DFT results

When the reaction Ir(C2H4)2(Cp)* → Ir(C2H4)2* + (Cp)* on Ir(211) precovered with 5.5 H per nm² (1.82 nm² cell) is calculated with harmonic transition-state theory on r2SCAN+rVV10//rev-vdW-DF2 (remark: the same calculation in rev-vdW-DF2 missed its lab check on clean surfaces' barriers; an adsorbate's ring lies on the surface, and has nearly left its metal; the barrier may be far too high, as the path may not begin at the reactant's lowest pose; may be too fast, as any rise to the separated fragments isn't counted), the log10 of the forward rate constant in s⁻¹ (200 °C) is -2.1, the log10 of the forward rate constant in s⁻¹ (300 °C) is 0.5 and the log10 of the forward rate constant in s⁻¹ (400 °C) is 2.3. When the reaction MoOF4* → MoOF3* + F* on Mo(321) is calculated with harmonic transition-state theory on optB88-vdW//rev-vdW-DF2 (remark: the same calculation in rev-vdW-DF2 missed its lab check on barriers; it probably has a faster way to split; no saddle, as the path falls straight to the products; further bonds break past the saddle), the log10 of the forward rate constant in s⁻¹ (200 °C) is 12.8, the log10 of the forward rate constant in s⁻¹ (300 °C) is 12.8, the log10 of the forward rate constant in s⁻¹ (400 °C) is 12.9, the log10 of the backward rate constant in s⁻¹ (300 °C, per site at unit coverages) is -0.3 and the log10 of the reaction probability per collision from the gas (300 °C) is 0.0.